Computed values

With r²SCAN, we obtain for Au2 In1 Pd6 (C2/m) an In 5p electron count per atom (filled states) of 2.0 and an occupied In 5p band center relative to the Fermi level of -3.92 eV.
With r²SCAN, we obtain for CaAu2InAl (P4/nmm) an Al 3p electron count per atom (filled states) of 2.6 and an occupied Al 3p band center relative to the Fermi level of -3.25 eV.